Computed values

Formula & Symmetry & System & Functional & Remark & Result \\
\hline
non-crystalline HfO$_{2}$ layer over a non-crystalline In$_{3}$GaZn$_{2}$O$_{8}$ underlayer & - & Hf atom (bonded to 6 O at 2.02 to 2.47 Å and 1 H at 2.33 Å; bonded to the added H; 4.5 Å into the amorphous HfO2 from the interface) at interstitial H (charge +1; 5.6 Å into the amorphous HfO2 from the interface) in a stack & HSE06 ΔSCF & atoms' shifts narrowly missed their lab check; one small model of the interface; the frozen core made Hf's shifts 21% too large in test molecules & Hf 4f BE shift (reference: mean peak position inside the amorphous HfO$_{2}$, defect absent) 0.62 eV \\
cubic InP & F-43m, cubic & H-B pair (H$_\text{i}$–B$_\text{In}$), defect charge -1, point group C3v & PBEsol at r2SCAN's lattice & the defect has a further local mode, which wasn't calculated & defect bond length d_B-H from a single-k-point calculation in the 64-site supercell 1.229 Å \\
monoclinic HfO2 & P21/c & Sc on Hf's site next to Sn on Hf's site, charge 0, spin 1/2, about C1 symmetry, nucleus: Sn with 7 O at 2.03 to 2.42 Å, part of the defect, 5.83 Å from the atom with the most spin & r2SCAN on HSE06 geometries & - & Voronoi atomic spin population ρ 0.000 electrons \\
diamond (C) & - & N-Al pair (N$_\text{C}$–Al$_\text{C}$), charge +1, spin 1/2, about Cs symmetry, nucleus: C with 3 C at 1.49 to 1.51 Å and 1 Al at 1.79 Å, with the most spin, mean of 2 alike & r2SCAN on HSE06 geometries & probably depends on the cell's size & Voronoi atomic spin population ρ 0.125 electrons \\
theta-Al$_{2}$O$_{3}$ & - & Mg-F pair (Mg$_\text{Al}$–F$_\text{O}$), charge +1, spin 1/2, on the O site with 3 Al at a mean 1.83 Å and the Al site with 6 O at a mean 1.93 Å, about C1 symmetry, nucleus: Mg with 5 O at 1.93 to 2.10 Å and 1 F at 2.13 Å, part of the defect, 2.1 Å from the atom with the most spin & r2SCAN on HSE06 geometries & HSE06, which gave the structure, may spread the hole too far; the isotropic part lacks core polarization & A$_{iso}$(²⁵Mg) 1.80 MHz; b(²⁵Mg) = (A∥ − a)/2 -0.16 MHz \\
BN & F-43m & C on N's site next to Mg on B's site, charge 0, atom: B with 1 C at 1.55 Å and 3 N at 1.56 to 1.60 Å, 1.5 Å from the defect & r2SCAN ΔSCF & such values missed their lab check, which had only other elements & ΔE$_{B}$(B 1s) relative to the perfect crystal -0.46 eV; initial-state B 1s binding-energy shift with respect to the pristine crystal -0.22 eV; core-hole screening component of the boron 1s XPS chemical shift vs. the defect-free crystal -0.24 eV \\
amorphous In-Ga-Zn oxide (In:Ga:Zn = 1:1:2) & - & O atom (neighbours Ga at 1.78 Å (which has 4 O), In at 2.05 Å (5 O), Zn at 2.10 Å (5 O)), defect-free, quenched sample 5, 1 eV broadening, energy scale calibrated to ZnO's measured peak & r2SCAN with half a core hole & not checked against measurements; a learned potential made the glass & O K-edge absorption cross section at the 1st of 6 peaks 0.81 Mb; oxygen K-edge photoabsorption cross section at peak 2 of 6 0.82 Mb; O K-edge absorption cross section at the 3rd of 6 peaks 0.88 Mb; maximum cross-section of the 4th of 6 peaks in the O K-edge absorption spectrum 0.78 Mb; maximum cross-section of the 5th of 6 peaks in the O K-edge absorption spectrum 0.69 Mb; maximum cross-section of the 6th of 6 peaks in the O K-edge absorption spectrum 0.51 Mb \\
Pt(111)-electrode/monoclinic HfO$_{2}$(010)/Pt(111)-electrode structure & - & H on O's site (1.7 Å into the monoclinic HfO2(010) from the electrode's outer plane; nearest its centre are H at 0.0 Å, Pt at 1.6 Å and Hf at 2.3 Å) in a stack & PBEsol on r2SCAN geometries & atoms' shifts narrowly missed their lab check; one small model of the interface & defect-induced Pt 4f BE shift in the initial-state approximation (one atom, 1.6 Å from the defect center) 0.10 eV; defect-induced Hf 4f BE shift in the initial-state approximation (one atom, 2.3 Å from the defect center) 0.28 eV; defect-induced O 1s BE shift without final-state effects (one atom 2.7 Å from the defect center, lower signed value of the 2 site types there) 0.16 eV; defect-induced O 1s XPS binding energy shift in the initial-state approximation for the one atom of the higher-valued of 2 types located 2.7 Å from the center of the defect 0.36 eV; defect-induced Pt 4f BE shift in the initial-state approximation (one atom, 2.9 Å from the defect center) 0.10 eV; defect-induced Pt 4f BE shift in the initial-state approximation (one atom, 3.0 Å from the defect center) 0.03 eV \\
an extra Ag atom in organosilicate glass (SiCOH) with one methyl group to each Si & - & charge 0, mean over cells' lowest sites & PBEsol on r2SCAN geometries & not checked against measurements; the glass is a bond-switching model & formation energy in the Ag-rich limit (bulk Ag reference) 2.85 eV; solution energy relative to an isolated Ag atom -0.24 eV \\
reaction of Ga(CH$_{3}$)(OH)$_{2}$ with H$_{2}$O to form Ga(OH)$_{3}$ and CH$_{4}$ in the gas phase & - & - & ωB97X-D3(BJ) & - & bond length r(Ga–C) (reactant 1, reacting bond) 1.94 Å; Mayer bond order of the reacting Ga-C bond in the first reactant 1.09; q(Ga) (Hirshfeld, reactant 1) 0.61 e; length of the reacting H–O bond in the second reactant 0.96 Å; BO_Mayer(H–O) of the reacting bond in reactant 2 1.00 \\
CH$_{4}$ on the Al-terminated (110) surface of D0₂₃ ZrAl$_{3}$ & - & - & rev-vdW-DF2 & - & C–H bond length in the adsorbate 1.10 Å \\
amorphous Ga-Zn oxide (Ga:Zn = 2:1) & - & O atom (bonded to 2 Ga and 1 Zn; 2.53 Å from the defect) at interstitial H (charge -1; as a hydroxyl; nearest metals Ga at 2.4 Å, Zn at 2.4 Å, Zn at 2.5 Å, Ga at 3.0 Å and Ga at 3.4 Å) & HSE06 on r2SCAN geometries & such values missed their lab check; a learned potential made the glass; metals trap two of the electrons; includes a lasting rearrangement of the glass & ¹⁷O C_Q 3.36 MHz \\
aqueous oxidation of the Si-H bond of Si-H on the dimer of a nine-atom cage cut from Si(100) and capped with H (a cluster model of silicon) by H2O2 with F⁻ & - & +3 explicit H2O, [preassociated etchant] = 1 M, stepwise oxidation & ωB97M-V/SMD//B3LYP-D4 & this method missed its lab check & complexation free energy at 25 °C (reactant complex minus separated reactants) 19.3 kJ mol⁻¹; relative Gibbs free energy of TS1 (Si-O bond forming and 2 H transfers, 25 °C, separated reactants set to zero) 82.1 kJ mol⁻¹; ΔG of the adduct intermediate with respect to the separate reactants at 25 °C 72.0 kJ mol⁻¹; ΔG(25 °C) for separated reactants → TS2 (Si–H and O–O cleavage with H–O formation and H transfer) 130.8 kJ mol⁻¹; Gibbs free energy of the product complex relative to the separated reactants at 25 °C -384.1 kJ mol⁻¹ \\
As vacancy near the interface of pseudomorphic In$_{0.5}$Ga$_{0.5}$As on InP(001) & - & distance into In$_{0.5}$Ga$_{0.5}$As from interface 2: 9.6 Å, first coordination shell of 2 Ga and 2 In & HISS & one site in one model; one charge is only metastable; the same calculation in HSE06 missed its lab check & Fermi level position above the In$_{0.5}$Ga$_{0.5}$As VBM where the stable charge state changes between +3 and +1 -0.09 eV; Fermi level position above the In$_{0.5}$Ga$_{0.5}$As VBM where the stable charge state changes between +2 and +1 -0.37 eV; Fermi level position above the In$_{0.5}$Ga$_{0.5}$As VBM where the stable charge state changes between +1 and 0 0.99 eV \\
Au & Fm-3m, cubic & hydrogen interstitial at a coherent twin boundary (CTB) lying on (111), with respect to its lowest-energy site in the bulk & PBEsol on rescaled r2SCAN geometries (VASP) & not checked against measurements & E$_{site}$ at d = 1.8 Å from the fault center (next to 4 Au) -0.039 eV \\
bare (101) surface of anatase TiO$_{2}$ & - & O atom (bonded to H and C; donating an H bond to O) of intact adsorbed CF3COOH, adsorbate coverage of 0.86 per nm² & PBEsol ΔSCF on r2SCAN+rVV10 geometries & its lab check passed, but had no case like this & O 1s core-level binding energy (CLBE, from the surface's pre-adsorption vacuum level, aligned to one measured peak) 539.00 eV; ΔBE(O 1s) vs. the substrate peak 3.33 eV \\